Calculated properties

1. Hf2Cr2C3 in R3m, rhombohedral, (10-10) plane strained biaxially by +2%, remaining dimensions unchanged: AM05 (remark: doubtful: the average over energy may be far from the value at the Fermi level itself, and can even change the other way) DOS within ~0.2 eV of E_F 0.320 states/eV per atom
2. Sn2NiCo6Si2 in P3m1, trigonal: SevenNet-l3i5 (machine-learned potential) E_form -0.22 eV atom⁻¹